Computed values

formula, symmetry, system, method, remark, result
LaNaOTe, "P4/nmm, no. 129", -, r2SCAN, -, ΔHf -2.40 eV per atom
SnSi₃Ge₄, "P3m1, no. 156", at 0.5 GPa, PBEsol, without LO-TO splitting, highest optical phonon frequency at Γ 451 cm-1
Pt₅SiAs, "P4/mmm, no. 123", on the lattice of Ni5SiAs, r2SCAN, -, lowest Γ-point phonon frequency excluding acoustic modes (imaginary reported as negative) 107.2 cm-1
GaAl₃N₄, "C2/m, no. 12", -2% biaxial strain in the (001) plane, PBEsol, -, mean atomic volume 8.3 Å³/atom